orthorhombic Ti2Ge3Si (Pmma, #51), (113) slab by r2SCAN meta-GGA → surface energy per unit area 1.28 J/m^2
ScAgIn (P-62m), (21-30) surface by r2SCAN meta-GGA → surface energy per unit area 1.18 J/m^2
orthorhombic BaV2O6 (barium vanadium oxide) (C222, #21), (001) slab by r2SCAN meta-GGA (remark: may be polar) → surface energy per unit area 1.68 J/m^2
Sr2NiMoO6 (I4/m), (001) surface by r2SCAN meta-GGA → surface energy per unit area 1.25 J/m^2